Computed values

With HSE06, we obtain for zinc vanadium oxide (ZnVO3) (space group #62) (remark: doubtful) a computed E_gap of 1.55 eV.
With r2SCAN+rVV10, we obtain for manganese iron gallium carbide (Mn2FeGaC) (space group #123) a DOS near EF (about ±0.4 eV) of 0.460 states/eV per atom, a spin polarization around the Fermi energy of -27.85 % and a largest atomic spin magnetic moment of 3.107 Bohr magnetons.
Calculations on indium gallium aluminum selenide (In2GaAlSe6) (space group #15) with PBEsol yield an aggregate shear-wave velocity VS of 1.673 km s⁻¹ and an elastic-constant Debye temperature TD of 188.2 K.
With MACE-MPA-0 (machine-learned potential), we obtain for lanthanum manganese rhodium boride (La2MnRh4B4) (space group #12) a ΔEf of -0.58 eV/atom.